DFT results

With harmonic transition-state theory on RPBE//rev-vdW-DF2, we obtain for the bond-breaking step RuOF4* → RuF4* + O* on oxygen-precovered ruthenium (0001), 9.8 O nm⁻² (1.02 nm² surface supercell) (remark: may be too fast, as any rise to the separated fragments isn't counted) a log10 of the reactive sticking coefficient at 300 °C, neglecting site blocking by the layer of -10.7.
With r2SCAN ΔSCF, we obtain for a Pt atom (bonded to 1 F at 2.24 Å and 9 Pt at 2.65 to 3.02 Å; bonded to the added F; 0.3 Å into the electrode from the electrode's outer plane) at interstitial F (1.9 Å into the monoclinic HfO2(010) from the electrode's outer plane) in a stack of m-HfO2(010) clad between Pt(111) electrode layers (remark: atoms' shifts narrowly missed their lab check; one small model of the interface) a Pt 4f core-level shift (CLS) referenced to the same atom in the defect-free cell of 0.08 eV.
Calculations on the As_N–V_N pair in gallium nitride (GaN) (total spin moment of 1 μB in the 0 charge state and 0 μB in the -1 charge state) with r2SCAN meta-GGA yield a generalized coordinate change ΔQ, charge states 0/-1 of 2.55 amu^½ Å and a largest shift in atomic position between the relaxed 0 and -1 charge states of 0.17 Å.
Calculations on Se_O in monoclinic hafnia (P21/c, no. 14) (CN = 3 O site, neutral, Se relaxes off the ideal substitutional position) with DFT (PBEsol) yield a d(Se–Hf) for the nearest Hf atom among the neighbours of Se and of its original site of 2.45 Å, a Se–Hf bond-stretching force constant (closest Hf atom among the neighbours of Se and of its original site) of 12.6 eV/Å², a d(Se–Hf) for the 2nd closest Hf neighboring Se or its starting site of 2.45 Å, a spring constant for stretching between selenium and the 2nd closest hafnium atom adjacent to it or to its initial position of 11.3 eV/Å², a d(Se–O) for the nearest O atom among the neighbours of Se and of its original site of 2.65 Å and a Se–O bond-stretching force constant (closest O atom among the neighbours of Se and of its original site) of 4.2 eV/Å².
With LAK on r2SCAN geometries, we obtain for an O atom (bonded to 1 In, 1 Ga and 1 Zn; 3.04 Å from the defect) at an O vacancy holding two H (charge +2; as one H on metal and a hydroxyl; the missing O was bonded to 1 In, 1 Ga and 1 Zn; nearest metals Zn at 1.9 Å, Ga at 2.1 Å, In at 2.9 Å, Ga at 3.3 Å and Ga at 3.3 Å) in amorphous In-Ga-Zn-O (In:Ga:Zn = 1:2:1) (remark: such values missed their lab check; a learned potential made the glass) a ¹⁷O quadrupole coupling constant (C_Q) of 5.56 MHz.
With ωB97M-V//ωB97X-D3(BJ), we obtain for the reactant complex of the gas-phase protolysis Ta(NH2)2I3 + NH3 → Ta(NH2)3I2 + HI (singlet) (remark: not checked against measurements) an enthalpy minus the summed enthalpies of the isolated reactants, all at 298 K of -110.5 kJ/mol.
Calculations on a surface Si atom (bonded to O and 2 C, and to O of the adsorbate; 1.7 Å below the adsorbate-free surface's top heavy atom) beside reacted acetylacetone (enol) (turned into C6H11O2 (with CH3 from the slab, on Si)) on amorphous SiO2 with 2.1 OSiMe3 and 2.1 OH per nm² (coverage 0.69 per nm²) with PBEsol ΔSCF on r2SCAN+rVV10 geometries (remark: its lab check passed, but had no case like this; one small patch, and a learned potential made the glass; the surface is metastable, as it has a lower form; other products may be lower) yield a Si 2p3/2 BE (vs. E_vac of the adsorbate-free surface, one-point calibration to experiment) of 106.12 eV and a XPS chemical shift of Si 2p3/2 from the substrate component of -2.01 eV.
With r2SCAN on r2SCAN+rVV10 geometries, we obtain for a C atom (in C6H18N3Ti; bonded to 3 H and N; one of 2 alike) of the adsorbed product of the step N-Ti(NEtMe)3* + NH3 → N-Ti(NH2)(NEtMe)2* + HNEtMe (earlier: Ti(NEtMe)4 binds at N-H and loses NEtMe as HNEtMe) on TiN(111), with a full layer of NH in the places of the next N (coverage 1.08 per nm²) (remark: an idealized termination; the product may have lower forms) a ground-state q_Bader(C) of 0.37 e and a spread of the C 1s initial-state shifts across like atoms (highest minus lowest) of 0.20 eV.
Calculations on an O atom (bonded to 4 In; to 3 In without the defect; 3.16 Å from the defect) at interstitial H (charge -1; as a hydroxyl; nearest metals Ga at 2.4 Å, In at 2.5 Å, In at 2.6 Å, In at 2.6 Å and In at 2.9 Å) in amorphous oxide of In and Ga in the atomic ratio 2:1 with r2SCAN meta-GGA (remark: not checked against measurements; a learned potential made the glass; it may ionize in a larger cell; metals trap two of the electrons, and in HSE06 such forms are almost never as stable as charge +1; without the cell's charged background, about 0.2 eV higher per unit of positive charge; with the core hole its sign may differ) yield an O 1s binding energy shift in the initial-state approximation, relative to the O mean in the pristine film of -0.05 eV and an initial-state O 1s core-level shift (CLS) from the same atom's binding energy in the pristine structure of 0.06 eV.
Calculations on one impact of a neutral 25 eV Ar atom on Si(100)-(2×1), with one H on each dimer atom, after adding 2.5 HCl per nm² (perpendicular impact, aimed 0.89 Å laterally from a H atom 0.8 Å beneath the top and 0.40 Å from a Si atom 2.1 Å beneath the top, 0 K slab, at the instant of greatest force on the projectile) with RPBE on r2SCAN geometries (remark: not checked against measurements; one trajectory, not a mean) yield a potential energy with respect to the substrate at rest and the projectile at infinite separation of 12.12 eV.
Calculations on a Zn atom (bonded to 4 O; 3.09 Å from the defect) at an O vacancy with one H 2.4 Å away (charge -1; as H on metal; the missing O was bonded to 1 Ga and 2 Zn; the metals nearest to the vacant site are Zn at 1.5 Å, Ga at 1.6 Å, Zn at 1.6 Å, Zn at 3.5 Å and Ga at 3.6 Å) in a-InGaZnO4 (low density, 5.24 g/cc) with LAK on r2SCAN geometries (remark: such values missed their lab check; a learned potential made the glass; metals trap two of the electrons, and in HSE06 such forms are almost never as stable as charge +1) yield a zinc-67 quadrupolar coupling C_Q of -17.7 MHz.
Calculations on a Zn atom (bonded to 4 O; to 5 O without the defect; 2.42 Å from the defect) at an O vacancy (charge 0; the missing O was bonded to 3 In and 2 Zn; nearest metals Zn at 1.6 Å, In at 1.9 Å, In at 2.4 Å, Zn at 2.4 Å and In at 2.7 Å) in amorphous oxide of In and Zn in the atomic ratio 1:2 with r2SCAN meta-GGA (remark: not checked against measurements; a learned potential made the glass; includes a lasting rearrangement of the glass; with the core hole its sign may differ) yield a Zn 1s binding energy shift in the initial-state approximation, relative to the Zn mean in the pristine film of 0.15 eV and an initial-state Zn 1s core-level shift (CLS) from the same atom's binding energy in the pristine structure of 0.17 eV.
Calculations on an ordered monolayer of the amine C12H27N (R-NH2 → RNH2*, R = dodecyl) on bare Ir(111) surface (grafting density 4.49 molecules/nm², 2 per simulation cell) with BEEF-vdW on rev-vdW-DF2 geometries (remark: this kind of calculation missed its lab check; such changes were mostly too negative) yield a ΔΦ of -3.38 eV.
Calculations on K diffusion by exchange with a vacancy in cubic nickel monoaluminide (NiAl) (Pm-3m, no. 221) (Al-substitutional, in a pair with V_Al, rich limits at Δμ_i = 0 or zero vacancy formation energy, whichever is reached first, without other compounds) with PBEsol on r2SCAN geometries (remark: the same calculation in r2SCAN missed its lab check; diffusion in real samples may be far faster) yield a Ni-rich activation energy for diffusion via equilibrium vacancies of 2.46 eV and an Al-rich activation energy for diffusion via equilibrium vacancies of 3.58 eV.
With r2SCAN on HSE06 geometries, we obtain for the C_O–Cl_O pair in monoclinic zirconium dioxide (P21/c, no. 14) (charge -2, spin 1/2, on the O site with 4 Zr at a mean 2.21 Å and the O site with 3 Zr at a mean 2.09 Å, about C1 symmetry, nucleus: Zr with 7 O at 2.06 to 2.28 Å, 3.11 Å from the atom with the most spin) (remark: not checked against measurements; the sign means little, as η is near 1) a quadrupole interaction constant eQV_zz/h for zirconium-91 of 7.06 MHz.
With PBEsol ΔSCF on HSE06 geometries, we obtain for a Ga atom (bonded to 1 H at 1.66 Å and 3 N at 1.92 to 1.94 Å; bonded to the added H; 0.9 Å into the GaN from the interface at the Ga face (0001) of GaN) at an O vacancy with added 2 H (charge +2; 0.9 Å into the amorphous Al2O3 from the interface at the Ga face (0001) of GaN) in a stack of Al2O3/GaN(0001) stack (remark: atoms' shifts narrowly missed their lab check; one small model of the interface; the glass has partly ordered) a Ga 2p core-level shift (CLS) referenced to the same atom in the defect-free cell of 0.72 eV, a Ga 2p ΔBE, initial-state part (with defect minus without, same atom) of 1.01 eV and a final-state component of the Ga 2p CLS vs. the same atom in the defect-free cell of -0.29 eV.
Calculations on an intermediate of the gas-phase protolysis RuCp2 + PH3 → Ru(PH2)Cp + CpH (singlet, whose only reacting bonds are the old Ru-C and the new Ru-P, off the path) with ωB97X-D3(BJ) yield a distance between the H and C atoms that become bonded in the reaction of 2.45 Å and a H-C MBO (bond formed on reaction) of 0.00.
Calculations on an ordered alloy with Mn substituting for 1 of 8 In atoms in indium phosphide (InP) (F-43m, no. 216) (charge-neutral In7MnP8 cell with F-43m symmetry) with r2SCAN meta-GGA yield an average lattice parameter a referred to the host unit cell of 5.857 Å and a local magnetic moment on Mn of 3.86 μ_B.
With LAK on r2SCAN geometries, we obtain for an O atom (bonded to 3 In and 1 Zn; 3.63 Å from the defect) at an O vacancy (charge +2; the missing O was bonded to 3 In and 1 Zn; nearest metals In at 2.0 Å, Zn at 2.2 Å, In at 2.4 Å, In at 2.5 Å and In at 3.5 Å) in amorphous oxide of In and Zn in the atomic ratio 1:1 (remark: such values missed their lab check; a learned potential made the glass) a ¹⁷O quadrupole coupling constant (C_Q) of -1.47 MHz.
With r2SCAN meta-GGA, we obtain for the Al_B–V_N pair in h-boron nitride (at the measured lattice, charge +1, atom: B with 2 N at 1.40 to 1.43 Å, 1.5 Å from the defect) (remark: the vacancy's electrons may be shared out unevenly) a B Bader charge q (ground state) of 1.46 e and a B Bader charge variation ΔQ with respect to the perfect lattice of -0.76 e.
With a collision-limit estimate on ωB97M(2)//PBE0-D3(BJ), we obtain for the gas-phase reaction Fe(CO)4(PF3) → Fe(CO)3(PF3) + CO (remark: not checked against measurements; far from the other functionals) a common logarithm of an upper bound on the high-pressure-limit rate constant in s⁻¹ at 400 °C of -1.1.
With HSE06 hybrid DFT, we obtain for Co_La in hexagonal lanthana (P-3m1, no. 164) (charge +1, spin 5/2, about C3v symmetry, nucleus: La with 7 O at 2.36 to 2.67 Å, 3.99 Å from the atom with the most spin, mean of 6 alike) (remark: hardly checked against measurements for such a metal; the isotropic part lacks core polarization) a ¹³⁹La isotropic hyperfine coupling constant of 3.05 MHz and an axial component T of the ¹³⁹La A-tensor (A∥ = a_iso + 2T) of 0.89 MHz.
Calculations on an ordered monolayer of the thiol C7H8S (R-SH → RS* + ½ H2, R = benzyl) on bare Pt(111) (5 molecules per nm², 2 per cell) with r2SCAN+rVV10 on rev-vdW-DF2 geometries (remark: not checked against measurements) yield a grafting energy per molecule from the vapour onto the ungrafted surface (favourable when negative) of -2.03 eV and a bare-substrate work function of 5.83 eV.
With r2SCAN meta-GGA, we obtain for one impact of a neutral 15 eV Ar atom on freestanding 1LG (normally incident, offset 0.1 Å from the centre of the widest interatomic gap at the top, straight-line path 1.32 Å from an outermost C and 1.36 Å from a second outermost C, T_s = 0 K, at maximum projectile force) (remark: not checked against measurements; one trajectory, not a mean) a potential energy with respect to the substrate at rest and the projectile at infinite separation of 9.72 eV.
Calculations on the aqueous oxidation of the Si-H bond of SiH-H on an edge of a ten-atom cage cut from silicon and capped with H, as on a (100) face (a cluster model of silicon) by H2O2 with HF (3 further explicit waters, etchant at 1 mol/L, its parts already together, one-step oxidation) with r2SCAN-D4/SMD//B3LYP-D4 (remark: this method missed its lab check; the change with temperature is unreliable) yield a log₁₀(k_TST/s⁻¹) per bond (80 °C, [preassociated etchant] = 1 M) of -2.5.
Calculations on the (11-20) face of 4H-SiC, initially bare, after uptake of 7.5 S per square nanometre (surface unit cell of 1.07 nm²) with r2SCAN+rVV10 (remark: this method missed its lab check on level shifts) yield a highest occupied state of the slab's upper half relative to the vacuum level of -5.77 eV and a local LUMO energy in the slab's upper half (vacuum level as zero) of -3.83 eV.
Calculations on a surface Pd atom (bonded to 9 Pd, and to N of the adsorbate; 0.1 Å above the adsorbate-free surface's top heavy atom; one of 2 alike) beside the adsorbed product of the step NH3 → NH2* + H* (NH3 dissociates at a bond to H) on clean Pd(111) surface (adsorbed at a surface density of 0.95 × 10¹⁴ per cm²) with r2SCAN ΔSCF on r2SCAN+rVV10 geometries (remark: the product may have lower forms) yield a binding energy of the Pd 3d5/2 photoemission line (zero at the Fermi level, calibrated using one measured line) of 335.51 eV, a XPS chemical shift of Pd 3d5/2 from the substrate component of 0.42 eV, a Pd 3d5/2 BE shift from the substrate line (initial-state part only) of 0.31 eV and a core-hole screening contribution to the Pd 3d5/2 BE shift relative to the substrate signal of 0.11 eV.
Calculations on diffusion of interstitial Br in cubic rhodium aluminide (RhAl) (Pm-3m, no. 221) (Br surrounded by 4 Al and 2 Rh at the rate-determining saddle point for three-dimensional diffusion) with r2SCAN meta-GGA (remark: rough, from a coarse k-mesh) yield a V_rel of 34.6 Å3.
With LAK on r2SCAN+rVV10 geometries, we obtain for 2H-MoS2:P (P63/mmc, [P] = 5.8×10²⁰ cm⁻³, 1.56% of S sites) (periodically doped bulk layered solid, neutral dopants, cell held at the pristine r2SCAN+rVV10 size and shape, no spin-orbit interaction) (remark: the same calculation in HSE06 missed its lab check) a m_opt,c of the pristine host under rigid-band hole doping to the same carrier concentration of 1.05 m_0 and a m*_opt ⊥ c (rigid-band model of the undoped host at the same hole density) of 0.759 m_0.
With rev-vdW-DF2, we obtain for the band of the C-H stretch of CH2 bonded to three Mo (the higher in wavenumber of 2 such; one mode per cell) at the reacting site after the step Me* → CH2* + H* (earlier: Me is adsorbed alone) on clean Mo(110) surface (1.1 nm² supercell) (remark: the product may have lower forms) a mean bond distance of the stretching bonds of 1.106 Å.
With DFT (PBEsol), we obtain for a (001) superlattice of anatase TiO2 and ZrO2 (2 and 1 cation planes in turn, stress-free, space group C2/c, the ideal anatase cell's axes a ≤ b) (remark: the same calculation in r2SCAN+rVV10 missed its lab check) a soft-mode frequency along the a axis of 213 cm-1, a wavenumber of the soft transverse optical phonon polarised along b of 213 cm-1, a soft phonon frequency for polarization along c of 155 cm-1, a soft-mode fraction of the ionic dielectric constant along a of 0.17, a Δε_soft/ε_ion along b of 0.17 and a Δε_soft/ε_ion along c of 0.10.
Calculations on the arsenic vacancy (V_As) close to the interface of indium-terminated InAs(001) with Al2O3 (8.2 Å into the InAs from interface 2, the lower cation-terminated (001) face of InAs against Al2O3, at a site bonded to 4 In) with HSE06 hybrid DFT (remark: one site in one model) yield a net spin moment of the cell at charge 0 of 1 μ_B, a shortest In–In internuclear distance across the vacancy with defect charge q = 0 of 3.14 Å and a largest local magnetic moment by Hirshfeld analysis, on In, charge state 0 of 0.28 μ_B.